Computed values

At the r2SCAN meta-GGA level, ZrVN (zirconium vanadium nitride) in P3m1 shows an energy of formation of -1.05 eV per atom.

According to WC, In2BP3 in I-4m2 has a calculated smallest direct gap of 0.266 eV.